Computed values

[GGA-PBEsol] In₂Ga₂P₂BiSb (space group P3m1), 1 + 1 superlattice: mean atomic volume = 27.6 Å3/atom